DFT results

| formula | space group | case | method | remark | result |
|---|---|---|---|---|---|
| trifluoroacetylacetone (enol) adsorbed on bare C54-TiSi2(001) | - | coverage 0.64 per nm², intact | r2SCAN+rVV10 | the thin slab distorts; the surface is metastable, as it has a lower form | slab deformation energy 0.35 eV; molecular deformation energy on adsorption 4.26 eV; interaction energy between the deformed adsorbate and the deformed surface -7.65 eV; nonlocal correlation contribution to the adsorption energy (dispersion) -0.57 eV |
| zinc-blende ZnS | F-43m | Mg on Zn's site next to a vacancy of Zn, in the lowest form on its migration path | DFT (PBEsol) | a rival form or path lies close; not checked against measurements | defect relaxation volume in charge state -2 at E_F = E_VBM -5.3 Å^3; V_rel (q = -2, E_F = CBM) -22.8 Å^3 |
| α-cristobalite SiO2(101) with 4.9 single silanols per nm² | - | reaction O-AlMe2* + glycol → O-AlMe(OCH2CH2OH)* + CH4 (co-reactant's ligand exchange; following O-H* + AlMe3 → O-AlMe2* + CH4; the grafted Al is bonded to one O and one OH of the surface), 1.63 nm² cell | HSE06-D3(BJ)//r2SCAN+rVV10 | not checked against measurements | energy of the separated products relative to the separated reactants -1.57 eV; energy of reaction ΔE_r at the most favourable site studied (reactants and products both separated) -2.26 eV; pre-desorption reaction energy E_rxn (vs. separated reactants) -1.70 eV; gaseous product desorption energy 0.14 eV |
| TiI4 on Al-terminated γ-TiAl(110) with 8.8 H nm⁻² preadsorbed | - | surface cell area 1.37 nm² | optB88-vdW//rev-vdW-DF2 | the same calculation in rev-vdW-DF2 missed its lab check on clean surfaces; it binds differently on the clean surface | ΔE_ads relative to the clean surface (positive = weaker adsorption) -1.68 eV |
| OH-terminated α-Al2O3(0001) with 15.3 bridging OH nm⁻² | - | band of the O-H stretch of OH bonded to two Al (the higher in wavenumber of 2 such; 3 modes per cell) at the reacting site before the step O-H* + SiPh(OMe)3 → O-SiPh(OMe)2* + MeOH, cell area 1.4 nm² | DFT (PBEsol) | not checked against measurements; rough, from few k-points | in-plane infrared intensity I_x + I_y per cell 15 km/mol |
| cobalt | Fm-3m | pair of substitutional ruthenium (replacing cobalt) and interstitial oxygen atoms, N = 108 sites, r = 3.07 Å, 3 common host neighbours, CN(O) = 6 Co, moments aligned parallel | r2SCAN meta-GGA | - | μ(Ru) 1.30 Bohr magnetons; μ(O) 0.18 Bohr magnetons |
| extra Ni atom in amorphous SiOₓ with x = 1.75 | - | charge state +3, E_F at midgap, averaged over the lowest-energy site of each cell | DD-PBE0 on r2SCAN geometries | not checked against measurements; the glass is a bond-switching model; charge or spin leaves the guest in some cells; an electronic state is unsure | E_sol vs. isolated Ni atom 4.09 eV |
| pristine Ru(0001) | - | band of the antisymmetric C-H stretch of CH2 bonded to C and Zn (mixed with the antisymmetric C-H stretch of CH3 bonded to C; one mode per cell) at the reacting site before the step ZnEt* → Zn* + Et* (earlier: ZnEt2 dissociates at its bond to Et), cell area 1.0 nm² | r2SCAN+rVV10 | not checked against measurements | surface-normal component of the infrared intensity per cell 0.1 km/mol |
| bare Ni(111) surface | - | surface Ni atom (bonded to 9 Ni, and to C of the adsorbate; 0.1 Å above the adsorbate-free surface's top heavy atom; one of 6 alike) beside reacted Mo(CO)6 (split into C5MoO5 (on Ni) and CO (on Ni)), adsorbed at an areal density of 1.20/nm² | r2SCAN on r2SCAN+rVV10 geometries | other products may be lower | net Bader charge of the nickel atom in the ground state 0.10 e; Bader charge on Ni in the core-hole state, including the charge of the hole 0.26 e; Ni local magnetic moment (spin part, ground state) 0.39 Bohr magnetons; Ni local magnetic moment (spin part, with core hole) -0.04 Bohr magnetons; difference between the highest and lowest initial-state Ni 2p3/2 shifts of like atoms 0.18 eV |
| HfO2 | Pca21 | Ti on Hf's site next to Zr on Hf's site, charge -1, spin 1/2, about C1 symmetry, nucleus: Ti with 7 O at 2.03 to 2.39 Å, part of the defect and with the most spin | DD-PBE0 on HSE06 geometries | not checked against measurements; the electron may be partly the host's own | e²qQ/h of ⁴⁷Ti 58.2 MHz |
| model 2 of the a-HfO2/a-SiO2 interface with a nearby O vacancy and added N | - | 1.0 Å into the a-HfO2 from interface 1 | r2SCAN meta-GGA | one site in one model; a lower structure may be missing; includes a wider rearrangement of the stack; an unsure charge correction; not checked against measurements | binding energy of N relative to a free N atom (positive if bound), Fermi level at the VBM of amorphous HfO2 4.83 eV |
| Al–O bond cleavage by H3PO4 in the aluminum silicate cluster model Al(OH)2(H2O)-OSi(OH)3 in aqueous solution | - | with 3 extra explicit water molecules and 1 M etchant, route where the new group first attaches to the metal | PBE0-D3(BJ)/SMD//B3LYP-D4 | this method missed its lab check; includes the metal's uptake of water; the metal may hold too few waters; forms with a further bridge, which can be much lower, were left out | free-energy change from the separated reactants to the third intermediate at 25 °C (scissile bond intact, incoming non-water group coordinated to the metal) -31.3 kJ mol⁻¹; Gibbs free energy of the product complex relative to the separated reactants at 25 °C -31.2 kJ mol⁻¹ |